Computed values

[r2SCAN] V_O + F near the Al2O3/GaN(0001) interface, 1.1 Å into the amorphous Al2O3 from interface 1, the Ga face, (0001), of GaN against Al2O3 (remark: one site in one model; shallow levels aren't counted; includes a wider rearrangement of the stack): stable charge across the gap of GaN = 1 e
[HSE06] a Ga dangling bond (backed by three N) with added Cl near the interface of SiO2 on the polar faces of GaN, 0.6 Å into the GaN from interface 1, the Ga face, (0001), of GaN against SiO2 (remark: one site in one model; shallow levels aren't counted; a lower structure may be missing; the passivant doesn't stay bonded at the defect; the defect moves or rebonds away from this site): stable charge across the gap of GaN = 0.00 e
[r2SCAN] S_N near the Si3N4/GaN polar-face interfaces, 3.9 Å into the GaN from interface 1, the Ga face, (0001), of GaN against Si3N4 (remark: one site in one model; shallow levels aren't counted): stable charge across the gap of GaN = 1 e
[TASK] O_N point defect near the interface of a coherent Al0.25Ga0.75N epilayer on GaN(0001), 3.4 Å into the Al0.25Ga0.75N from interface 1, the Ga face, (0001), of GaN against Al0.25Ga0.75N (remark: one site in one model; shallow levels aren't counted): stable charge across the gap of GaN = 1 e
[TASK] gallium dangling bond back-bonded to three N atoms with an O atom added, near the interface of Al2SiO5 on GaN(0001), 0.8 Å into the GaN from interface 1, the Ga face, (0001), of GaN against Al2SiO5 (remark: one site in one model; shallow levels aren't counted; a lower structure may be missing; the passivant also bonds to other atoms; includes a wider rearrangement of the stack): stable charge across the gap of GaN = -1 e